HSE06@PBE run on Zr2SnPtS8 (C2/m, #12) finished: calculated band gap = 1.52 eV
PBE run on LiAlO2 (P41212), (001) surface, 9.4 Å film finished: calculated band gap = 3.83 eV
PBEsol run on ordered Ge2.5Si0.5N4 (I-4, #82), neutral nitrogen vacancy defect (Vac_N) (next to 2 Ge and 1 Si), 28-atom cell finished: avg. 1NN radial relaxation around the defect (+ outward, − inward) = -0.060 Å, maximum atomic displacement in the host lattice = 0.190 Å
PW91 run on Tl2CdGeTe4 (I-42m), (100) surface, 8.3 Å film finished: conduction band minimum below the vacuum level = 4.25 eV
PBEsol run on Cs3SnPb2Br9 (P-3m1) finished: effective mass of electrons = 0.16 m0
PBE run on Ta2WC3 (P21/m), neutral W-on-Ta antisite (site 2 of 2), 24-atom cell finished: density of states within about 0.4 eV of the Fermi energy = 0.393 states/eV per atom
PBEsol run on BaTlSiH (P3m1, #156), (11-20)-oriented surface, 4.5 Å film finished: specific surface energy = 0.78 J/m^2
r2SCAN run on B2PN (P-4m2), neutral B vacancy, 32-atom cell finished: avg. 1NN radial relaxation around the defect (+ outward, − inward) = 0.038 Å, maximum atomic displacement in the host lattice = 0.298 Å
HSEsol run on SnSi4C5 (R3m), Ge substituting for Si (site 4 of 4), 1 in 16 finished: calculated maximum gap around the Fermi energy = 1.877 eV, calculated energy gap between occupied and unoccupied states = 1.877 eV
r2SCAN run on In2PAs (P213), (001) surface, 3.7 Å film finished: conduction band minimum below the vacuum level = 3.57 eV
PBE run on InP, (110)-oriented slab, about 8 Å thick, with Sb for the outermost P finished: mean distance to the closest neighbouring atom = 2.607 Å, thickness between the outermost atoms = 7.620 Å, substituent–host NN distance in the slab = 2.776 Å
PBEsol run on Bi2FeAlO6 (R3, #146), lead at the iron position (Pb_Fe), 1 in 4 (remark: not the ground state) finished: unit cell dimension a = 5.545 Å, lattice constant c = 13.69 Å, mean dopant-site bond length (CN = 6) = 2.158 Å, atomic volume change ΔΩ/Ω0 = 3.585 %
rev-vdW-DF2 run on SrSi (Cmcm, #63), (100)-oriented surface, 7.1 Å film finished: work function = 3.51 eV
r2SCAN+D3(BJ) run on LuYO2F2 (R3m), S substituting for F (next to 3 F, 1 Lu, 3 O and 3 Y), 1 in 8 finished: total magnetization of the cell = 1 μB, highest spin moment of any atom = 0.381 μB
PBE run on CuCrF4 (Cmmm), (100) surface, 13.5 Å film (remark: doubtful) finished: spin polarization ratio near the Fermi energy = 60.64 %
PBE0 run on Bi2Sb6SeSTe10 (Pm, #6) finished: calculated band gap = 0.82 eV
PBE run on ordered HfSe1.75Te0.25 (Pm, #6), bromine at the selenium position (Br_Se) (site 4 of 7), 1 in 14 (remark: doubtful: it includes the strain energy of another functional's geometry) finished: substitution energy = 0.06 eV
r2SCAN run on Al3As2Sb (Cm, #8), tellurium at the antimony position (Te_Sb), 1 in 5 finished: calculated maximum gap around the Fermi energy = 1.470 eV, calculated energy gap between occupied and unoccupied states = 0.000 eV
HSE06@PBE run on 2H-SnS2 (P-3m1, #164), 2D sheet, 2 layers finished: calculated band gap = 2.30 eV [expt.: SnS2 (P-3m1): band gap 2.27 eV (monolayer)]
PBE run on half-Heusler CePdBi, (110)-oriented surface, 12.1 Å film finished: specific surface energy = 0.91 J/m^2
SevenNet-l3i5 (machine-learned potential) run on VTaO4 (I-4m2, #119) finished: minimum optical phonon frequency ω_min at the Γ point (imaginary modes negative) = 94.62 cm⁻¹
revTPSS run on AuGa (Pnma, #62), silicon at the gallium position (Si_Ga), 25% Si (remark: doubtful: the k-mesh, or the interpolation on it, may be too coarse) finished: density of states within about 0.4 eV of the Fermi energy = 0.302 states/eV per atom
WC run on Ga3PAsSb (Imm2, #44), (100)-oriented surface, 8.2 Å film finished: conduction band minimum below the vacuum level = 4.08 eV
PBEsol run on Bi2Se3 (Pnma, #62), (100)-oriented surface, 17.5 Å film finished: conduction band minimum below the vacuum level = 4.34 eV
r2SCAN run on Pb3ZrTi2O9 (Pm), neutral Zr-on-Pb antisite (4-fold site), 30-atom cell finished: calculated maximum gap around the Fermi energy = 2.984 eV, calculated energy gap between occupied and unoccupied states = 0.000 eV
PBEsol run on w-BN (P63mc), S substituting for N, 1 in 18 finished: unit cell dimension a = 2.574 Å, lattice constant c = 4.274 Å, mean dopant-site bond length (CN = 4) = 1.801 Å, atomic volume change ΔΩ/Ω0 = 4.182 %
LDA run on Li2SiO3 (Cmc21, #36), neutral lithium vacancy defect (Vac_Li), 48-atom cell, from the pure elements finished: formation enthalpy = 5.71 eV
PBEsol run on ScInO3 (R-3, #148) finished: ΔEf = -2.63 eV atom⁻¹
PBEsol run on Mg (R-3m, #166), (0001)-oriented surface, 13.0 Å film (remark: doubtful) finished: density of states within about 0.2 eV of the Fermi energy = 0.429 states/eV per atom
PBEsol run on MgCdHgTe3 (Imm2, #44), neutral tellurium vacancy defect (Vac_Te) (next to 2 Cd and 2 Mg), 30-atom cell finished: calculated maximum gap around the Fermi energy = 0.950 eV, calculated energy gap between occupied and unoccupied states = 0.950 eV
PBE run on Ga2CS (R3m) finished: minimum optical phonon frequency ω_min at the Γ point (imaginary modes negative) = 99.82 cm⁻¹
LDA run on RhNiAs (P4/nmm) finished: calculated band gap = 0.00 eV